First-principles data

Compound	Symmetry	Case	measured	Method	Calculated bandgap energy [eV]
CsH2N	Cm	-	-	hybrid DFT (HSE06)	3.08
ordered RhBiSe0.75S0.25	R3	-	-	hybrid DFT (HSE06)	0.84
wurtzite ZnS	P6_3mc	under +3% shear between [0001] and [11-20]	unstrained ZnS (2H, P63mc): band gap = 3.91 eV (2 K, gap at Gamma)	WC	2.31
CdTl2F4	I4/mmm	-	-	HSEsol	4.64
WGeSi	C2/c	-	-	HISS	0.00
Ti2HfScC4	P2/m	-	-	DFT-LDA	0.00
In2CaSiGe	C2/m	-	-	hybrid DFT (HSE06)	0.00
BiIr4Sb3P4	P1	-	-	HSE12	1.20
PbCs2Cl2At2	I4/mmm	[110] axis strained uniaxially by -2%	-	MS2	2.37
ordered CoPSe0.25S0.75	R3	-	-	GW (G₀W₀@HSE06)	2.42
AlSc2SiGe	Imm2	-	-	r2SCAN+SOC	0.00
ZrPt2S3Se3	P3m1	-	-	r2SCAN+rVV10	0.51
SnMnNa2S4	I-4	+3% isotropic strain within the (001) plane	unstrained NaSn0.5Mn0.5S2 (alloy, trigonal, R-3m): band gap = 0.7 eV	DFT (r2SCAN)	1.92
LaBrClI	Pm	under +1.12% shear between [100] and [010]	-	hybrid DFT (HSE06)	3.92
Al3BN3P	P3m1	in the unit cell of Ga3BN3P	-	WC	1.14
TiZr2Zn3N6	P31m	-	-	MGGAC	2.22